First-principles data

Nb4N3 (I4/mmm), F trapped at a vacancy of N, the lowest of the inequivalent N sites
functional: PBEsol on rescaled r²SCAN geometries
remark: not checked against measurements; the lowest interstitial has a host atom off its site, which may take a high barrier to reach
log₁₀ c$_v$ for 50% F trapping at 100 °C (c$_v$ in vacancies per host atom): -13.0
log₁₀ c$_v$ for 50% F trapping at 400 °C (c$_v$ in vacancies per host atom): -7.1
log₁₀ c$_v$ for 50% F trapping at 800 °C (c$_v$ in vacancies per host atom): -4.4